Q: What does r2SCAN+rVV10 give for HfZr2S3Se3 [Cm] (+0.8% biaxial strain in the (001) plane) (remark: doubtful)?
A: The electron effective mass is 0.66 m_e.

Q: What does GGA-PBEsol give for KNaZn3O4 [Cm]?
A: The electron effective mass is 0.25 m_e.